Crystal & Symmetry & Case & Functional & Remark & Result \\
\hline
RuK2Cl4Br2 & I4/mmm, no. 139 & - & PBEsol & - & density of states within about 0.2 eV of the Fermi level 0.577 states/eV per atom; spin polarisation near the Fermi level -99.49 %; largest spin moment on one atom 1.297 μB \\
Zn4Ba3Ge2 & C2/m, no. 12 & (010) surface, 6.6 Å film & r²SCAN+SOC & - & density of states within about 0.2 eV of the Fermi level 0.578 states/eV per atom \\
MoSTe & Pmmn, no. 59 & - & r²SCAN+D3(BJ) & - & volume 22.0 Å³ per atom \\
CuIr2Nb & - & (100)-oriented slab, about 8 Å thick ({110} on the underlying tetragonal axes) & HSEsol+SOC & - & work function 4.60 eV \\
BaSrTl2I6 & R3 & Te substituting for I (site 1 of 2), 8.33% Te & HISS & - & computed widest gap near the Fermi level 2.720 eV; computed gap between filled and empty levels 1.203 eV; net spin moment of the cell 1 μB; largest spin moment on one atom 0.545 μB \\
Ir3Y2Si5 & C2/c, no. 15 & substitutional Al on the Si site (Al_Si) (site 1 of 3), 1 in 20 & PET-OMAD-S (machine-learned potential) & - & substitution energy 0.36 eV \\
IrRaNaH6 & F-43m, no. 216 & - & r²SCAN & - & mean electron mass 0.68 electron masses \\
SiC & P3m1, no. 156 & substitutional Cl on the C site (Cl_C) (site 2 of 5), 1 in 20 & LMBJ & doubtful & net spin moment of the cell 0.104 μB; largest spin moment on one atom 0.001 μB \\